Simulation summary

crystal & space group & functional & remark & formation energy [eV/atom] \\
\hline
PdLi2S2 & No. 36 & DFT (LDA) & doubtful: it includes the strain energy of another functional's geometry & -1.00 \\
Hg6Ca2S5Se3 & No. 156 & vdW-DF2 & - & -0.53 \\
Ga2Sr3Se6 & No. 139 & DFT-PBEsol & - & -1.23 \\
GaPbF5 & No. 15 & DFT-PBEsol & - & -2.52 \\
In3AlNP3 & Amm2 & DFT-r2SCAN & - & -0.24 \\
double perovskite La2MgGeO6 & - & DFT-PBEsol & - & -2.98 \\
Al2Te2S3 & No. 12 & r2SCAN+D3(BJ) & - & -0.65 \\
FeAg3 & Pm-3m & TM & not the ground state & 0.41 \\
MnNi2Bi3S6 & C2/m & DFT-HSE06 & doubtful & -0.41 \\
Ta2NbZrGe2 & No. 99 & DFT-HSE06 & doubtful: it includes the strain energy of another functional's geometry & -0.58 \\
KPbBr3 (potassium lead tribromide) & No. 167 & DFT (LDA) & doubtful: it includes the strain energy of another functional's geometry & -1.43 \\
Mg5HgS4Se2 & P3m1 & DFT-PBEsol & - & -1.14 \\